| formula | system | method | remark | reacting Ru-C distance at the transition state (shorter of two) [Å] | reacting Ru-C distance at the transition state (longer of two) [Å] |
|---|---|---|---|---|---|
| bare Ru(0001) surface | reaction Ru(chd)(CO)3 → Ru(chd)(CO)2* + CO* (Ru(chd)(CO)3 = tricarbonyl(1,3-cyclohexadiene)ruthenium) at a full inhibitor layer of ethanol (bound by EtOH → C2H5O* + ½ H2; 5.7 per nm²), 1.57 nm² supercell | r2SCAN+rVV10 | the inhibitors move aside, over an unknown barrier | 1.87 | 2.75 |